Computed values

## (0001) face of alpha-quartz SiO<sub>2</sub> bearing 9.7 geminal silanols per square nanometer, etch step (*O)2SiF2 + COF2(g) → (*O)SiF3 + *OCOF (COF2 breaking the Si-O back bond), 1.44 nm² cell
HSE06-D3(BJ)//r2SCAN+rVV10 results
remark: not checked against measurements
binding energy of the reactant to the surface (negative if bound): -0.37 eV
energy of the product state with respect to the non-interacting reactants: 0.83 eV

## otherwise hydrogen-covered silicon (001)-(2×1) surface with SB steps in the rebonded configuration, reaction P(SiH3)3(g) → P(SiH3)2* + SiH3* (dissociative adsorption) at two neighbouring rebonded atoms at a step's foot (bare Si and bare Si), 4.73 nm² cell
rev-vdW-DF2//r2SCAN+rVV10 results
remark: not checked against measurements
binding energy before reaction (negative if bound): -1.70 eV
overall reaction energy, from the separated reactants to the product: -2.93 eV